Task: estimate the HSE06 result for InAuPd (#166).
Answer: density of states within about 0.2 eV of the Fermi level 0.350 states/eV per atom